1. Ta3Co4Rh (Cmmm): DFT-r2SCAN (remark: doubtful: the cell and its end members may not have kept one structure) energy of mixing from Ta3Rh5 and Ta3Co5 in the Cmmm structure 8.701 meV/atom